## Y3In3Bi2O14 (C2)
DFT-PBEsol results
remark: doubtful: the cell and its end members may not have kept one structure
Y$_{3}$BiO$_{7}$–In$_{3}$BiO$_{7}$ mixing energy (Cmcm endmembers as reference): 11.67 meV/atom

## CuZr2 (C2/m), at 2.5 GPa
DFT-PBEsol results
remark: without LO-TO splitting
highest optical phonon frequency at Γ: 250 cm⁻¹

## NbSi4C5 (I-4)
GFN1-xTB (tight binding) results
density of states within about 0.2 eV of the Fermi energy: 0.987 states/eV per atom
arithmetic mean of the Voigt and Reuss shear moduli: 85.16 GPa
Young's modulus E in the Hill approximation: 221.0 GPa
C$_{11}$: 272.6 GPa
C$_{12}$: 126.9 GPa
C$_{13}$: 145.5 GPa

## monoclinic ZnTeO$_{4}$ (P2/c)
HISS results
wavenumber of the lowest-lying optical phonon at the Brillouin zone centre (negative if imaginary): 111.6 cm⁻¹